Q: What does EAM (force field) give for Ta2PtPd [Amm2]?
A: The atomic volume is 17 Å³ per atom.

Q: What does vdW-DF-C09 give for LaRu2GeP [I4mm] (+2% biaxial strain in the (001) plane)?
A: The atomic volume is 18 Å³ per atom.